First-principles data

| Compound | System | Method | Remark | Result |
|---|---|---|---|---|
| CHCHCCHO(a) → CHCHCCH(a) + O(a) on the Ir(100) facet | - | rev-vdW-DF2 | this method missed its lab check; the barrier may be too low, as DFT didn't follow the whole path | activation barrier from the adsorbed reactant 1.12 eV |
| reaction Cu(hfac)(cod)* → Cu(CF3C(O)CC(CF3)O)(cod)* + H* on Al-terminated θ-CuAl2(001) precovered with 21.9 Cu per nm² | 1.83 nm² cell, cod: 1,5-cyclooctadiene, hfac: hexafluoroacetylacetonate | r²SCAN+rVV10//rev-vdW-DF2 | the same calculation in rev-vdW-DF2 missed its lab check on clean surfaces' barriers; the surface itself rearranges; the layer rearranges into a lower form than its reference; an adsorbed state may be short-lived; it may split as it lands; the barrier may be far too high, as the path may not begin at the reactant's lowest pose; counts from the reactant's rearranged layer; the top may be too high, as its layer is in a higher form than the reactant's; the layer is metastable | activation barrier from the adsorbed reactant 1.28 eV |
| the reaction Ru(chd)(CO)3* → Ru(cyclo[CH2CHCHCHCHCH])(CO)3* + H* on Ru(10-15) precovered with 5.9 O per nm² | 1.69 nm² cell, chd: 1,3-cyclohexadiene | r²SCAN+rVV10//rev-vdW-DF2 | the same calculation in rev-vdW-DF2 missed its lab check on clean surfaces' barriers; a ligand is bound by another atom than usual; the layer rearranges into a higher form than its reference, and a lower one may exist; an adsorbed state may be short-lived; the search may have missed a lower arrangement of the layer | activation barrier from the adsorbed reactant 1.33 eV |
| surface reaction SiH3N(CH3)2* → SiH2N(CH3)2* + H* over MnP-structured RhSi(011), Si-terminated, axes b < a < c, with a preadsorbed F density of 10.1 per nm² | 1.58 nm² surface supercell | rev-vdW-DF2 | this method missed its lab check on clean surfaces' barriers; the surface itself rearranges; the layer rearranges into a lower form than its reference; it may split as it lands; the layer has a lower arrangement that the search missed; counts from the reactant's rearranged layer; may include a further rebuilding of the surface | activation barrier from the adsorbed reactant 0.17 eV |
| RuCl2(CO)3* → RuCl(CO)3* + Cl* on Ru/Si-terminated CsCl-type RuSi(110) with 14.4 Si/nm² preadsorbed | 0.97 nm² surface supercell | rev-vdW-DF2 | this method missed its lab check on clean surfaces' barriers; the surface itself rearranges | activation barrier from the adsorbed reactant 0.59 eV; energy of the transition state relative to the gas-phase reactant -1.68 eV; energy of the transition state less that on the clean surface, both relative to the gas 1.19 eV |
| Br transfer to the surface (NbBr5* → NbBr4* + Br*) on the Si-terminated NbSi2(10-12) slab with a preadsorbed Nb layer of 16.9 atoms nm⁻² | 1.53 nm² surface supercell | r²SCAN+rVV10//rev-vdW-DF2 | the same calculation in rev-vdW-DF2 missed its lab check on clean surfaces' barriers; the surface itself rearranges; a bond is so stretched that an adsorbate may be little more than its pieces; the layer rearranges into a lower form than its reference; an adsorbed state may be short-lived; it may split as it lands; counts from the reactant's rearranged layer; the layer is metastable; only an estimate, as no saddle converged; the top lies below the separated reactants or products | activation barrier from the adsorbed reactant -0.12 eV |
| the reaction Hf(N(CH3)2)2Cp(NH)* → Hf(HN(CH3)2)(N(CH3)2)CpN* on Hf/N-terminated HfN(100) | - | rev-vdW-DF2 | this method missed its lab check; the barrier may be far too high, as the path may not begin at the reactant's lowest pose; further bonds break past the saddle | activation barrier from the adsorbed reactant 2.37 eV |
| elementary step NH3* → NH2* + H* on Br-covered Mo(321) with 7.2 preadsorbed Br atoms per nm² | 1.11 nm² surface supercell | r²SCAN+rVV10//rev-vdW-DF2 | the same calculation in rev-vdW-DF2 missed its lab check on clean surfaces' barriers | activation barrier from the adsorbed reactant 0.92 eV; reverse activation barrier from the separately adsorbed products 1.87 eV; energy of the transition state less that on the clean surface, both relative to the gas 0.38 eV |